DFT results

| formula | symmetry | system | theory | remark | E$_{sol}$(Fe) vs. bulk Fe [eV] |
|---|---|---|---|---|---|
| WSi2 | I4/mmm | interstitial Fe | optB86b-vdW on r2SCAN geometries | not checked against measurements; may not be converged with the cell's size | 2.97 |